At the DD-PBE0 on HSE06 geometries level, Sr on Hf's site next to Y on Hf's site in HfO2 (Pca21) (charge 0, spin 1/2, about C1 symmetry, nucleus: Hf with 7 O at 2.06 to 2.20 Å, 2.12 Å from the atom with the most spin) (remark: a lower, rearranged state exists; the electron may be partly the host's own; the isotropic part lacks core polarization) shows an isotropic component of the ¹⁷⁷Hf hyperfine tensor of -20.7 MHz and a ¹⁷⁷Hf dipolar HFC A$_{dip}$ (A∥ = A$_{iso}$ + 2A_dip) of 0.58 MHz.